Calculated properties

Crystal, Symmetry, Theory, Direct optical absorption onset E_onset at 1 μm⁻¹ [eV], Calculated optical absorption onset relative to Eg [eV], Direct optical absorption onset E_onset at 10 μm⁻¹ [eV], Direct contribution to the absorption coefficient at 589 nm [per μm], η_max of an ideal 0.5 μm thick solar cell (direct transitions only) [%]
Cs3GdO3, C2/m, r2SCAN+rVV10 shifted to the HSE06 gap, 3.90, 0.38, 5.09, 0.00, 0.1